Calculated properties

Fe2 Si2 Th1 (No. 139), -1.2% strain applied along the [100] axis; PBEsol; volume 15 Å³ per atom